Simulation summary

At the r2SCAN level, the (01$\bar{1}$5) surface plane of ordered ScTe$_{0.5}$Se$_{0.5}$ (R3m) (terminated by Te over ScSe) shows a workfunction of 3.43 eV.